{"compound": "rhombohedral LaTlSSe", "space_group": "No. 160", "method": "PBE", "theoretical smallest direct gap [eV]": 2.388}
{"compound": "cubic TiTe2", "space_group": "No. 205", "system": "on the lattice of HfTe2", "method": "r2SCAN", "avg. NN distance rNN [Å]": 2.912, "Ti-site bond length averaged over the 6 nearest neighbours [Å]": 2.959}